DFT results

| formula | symmetry | method | result |
|---|---|---|---|
| Ga3Na2N3 | No. 156 | DFT (r2SCAN) | ratio of the second-greatest to the greatest of the three principal plasma energies 1; mean ε2 of the transitions between bands from 800 to 2500 nm 8.7; mean absorption of a small sphere in water from 700 to 1350 nm 27.2 μm² per μm³; mean absorption of a small sphere in water from 400 to 700 nm 23.0 μm² per μm³ |
| Cd2SrCl6 | No. 162 | r²SCAN+rVV10 | largest Brillouin figure n⁷p²/ρv 155 10⁻⁹ m² s/kg; change of the mean refractive index with pressure 12.08 10⁻³ per GPa; largest stress-optic coefficient 11.75 per TPa; largest acousto-optic figure of merit for longitudinal sound 6.73 10⁻¹⁵ s³/kg |